Computed values

With r²SCAN+rVV10, we obtain for an MFM capacitor at 0 V (ferroelectric: Pca21 Hf0.5Zr0.5O2 (001), both electrodes: Si-terminated CoSi2 (001)) (4 cation planes thick, ordered alloy, fluorite-type CoSi2 strained to fit the film, abrupt single-domain model, polarization counted from cubic fluorite, at the interface that the polarization points away from) (remark: not checked against measurements; the electrode is strained by up to 5.1%) a 2D density of Hf(film)···Si(electrode) close contacts of 11.4 per nm², a shortest distance from a film hafnium atom to an electrode silicon atom of 3.20 Å and an average length of interfacial contacts between Hf atoms of the film and Si atoms of the electrode of 3.31 Å.